First-principles data

1. Y2AuAl6Si4 (R-3m), (10-11) surface, Y termination above Al: r2SCAN meta-GGA E_surf 1.22 J/m2